{"formula": "La3Si3F2", "sg": "Cmcm", "xc": "r2SCAN+rVV10", "net transport spin polarization along the majority-spin direction [%]": 14, "√⟨v_F²⟩ [10⁵ m/s]": 3.33, "minimum directional plasma frequency [eV]": 0.50, "ρ_0λ [10⁻¹⁶ Ω m²]": 48.9, "ρ_0λ along the optimal transport axis [10⁻¹⁶ Ω m²]": 27.4, "(ρλ)_max (worst axis) [10⁻¹⁶ Ω m²]": 538.1}
{"formula": "RaNbO3", "sg": "Pm-3m", "xc": "r2SCAN, from the optical spectrum", "intraband plasma frequency [eV]": 4.55}
{"formula": "Li2NiAl3", "sg": "P-3m1", "xc": "r2SCAN", "formation energy [eV per atom]": -0.30}
{"formula": "Zn2(TeO3)Br2", "sg": "Pccn", "xc": "HSE06", "calculated direct gap E_g^dir [eV]": 4.58}
{"formula": "PaGe", "sg": "Fm-3m", "xc": "r2SCAN", "formation energy [eV per atom]": -0.52}
{"formula": "ScNiGa5", "sg": "P4/mmm", "xc": "PBEsol", "electron-phonon resistivity at 300 K [μΩ·cm]": 13.9}
{"formula": "Li4CdAs2", "sg": "R3m", "xc": "r2SCAN+rVV10", "volume [Å³/atom]": 16.7}
{"formula": "LiCo2O4", "sg": "P2/m", "xc": "r2SCAN", "volume [Å³/atom]": 9.2}
{"formula": "SrCaRh4", "sg": "F-43m", "xc": "r2SCAN with the coupling to phonons", "electronic specific heat coefficient γ calculated with r2SCAN [mJ/(mol K²)]": 57.90}
{"formula": "CdBrCl", "sg": "Pnma", "xc": "r2SCAN+D4", "volume [Å³/atom]": 26.7}
{"formula": "CsIr2In9", "sg": "P6/mmm", "xc": "r2SCAN", "ρ_calc [g/cm3]": 8.45, "signed distance to the hull of all other phases (positive above) [meV per atom]": -45, "cohesion energy [eV per atom]": 3.36, "density of states at the Fermi energy [per eV per atom]": 0.15}
{"formula": "CaTiOF4", "sg": "Cc", "xc": "PBEsol", "volume [Å³/atom]": 14.0}
{"formula": "Mg6Ta2SiC", "sg": "P3m1", "xc": "r2SCAN", "solar absorptance of a flat surface [%]": 25, "−ε′/ε″ (532 nm)": 1.21, "power reflection coefficient at 532 nm [%]": 75, "visible light transmittance of a film 10 nm thick [%]": 21, "reflectivity difference ΔR between polarisations at λ = 532 nm [points]": 3}
{"formula": "KNi2Po2", "sg": "I4/mmm", "xc": "r2SCAN", "remark": "the magnetic order is undecided", "maximum local moment m_max [μB]": 0.66, "magnetization [T]": 0.00, "spin polarization ratio at the Fermi energy (absolute value) [%]": 0.0, "min(E_non-FM) − E_FM [meV per magnetic atom]": -1}
{"formula": "Fe3Ge", "sg": "Pm-3m", "case": "transition: Curie", "xc": "PBE force theorem", "Curie–Weiss temperature from the magnetic force theorem [K]": 1320, "width of the magnon spectrum from force-theorem calculations [meV]": 541}
{"formula": "MgAlS4", "sg": "P-1", "xc": "r2SCAN", "ρ_calc [g/cm3]": 2.76, "cohesion energy [eV per atom]": 3.80}
{"formula": "RhSbTe", "sg": "P213", "xc": "r2SCAN", "ε(0)": 29.6}
{"formula": "Ca2Pd3Ge4", "sg": "Cmce", "xc": "r2SCAN", "formation energy [eV per atom]": -0.61}
{"formula": "SrPd2Ga", "sg": "R-3m", "xc": "PBEsol", "ρ_calc [g/cm3]": 7.18, "density of states at the Fermi energy [per eV per atom]": 0.49}
{"formula": "NbO2F", "sg": "Cc", "xc": "r2SCAN", "ρ_calc [g/cm3]": 4.04, "cohesion energy [eV per atom]": 6.21, "lab value": "NbO2F (cubic, Pm-3m): density 4 g/cm³ (298 K)"}
{"formula": "L12 Pt3In", "sg": "Pm-3m", "xc": "r2SCAN", "average C_abs/V of a small sphere in water (λ = 700–1350 nm) [μm² per μm³]": 4.0, "average C_abs/V of a small sphere in water (λ = 400–700 nm) [μm² per μm³]": 12.3}
{"formula": "Na2CuAu3", "sg": "R-3m", "xc": "anisotropic Eliashberg theory in PBEsol", "anisotropic Eliashberg T_c [K]": 0.0}
{"formula": "YMn2PN", "sg": "Cmcm", "xc": "r2SCAN, from the Fermi surface", "mean free-carrier plasma frequency ω_pl [eV]": 2.20}
{"formula": "SbAsI4Br2", "sg": "P1", "xc": "r2SCAN+rVV10", "volume [Å³/atom]": 38.0}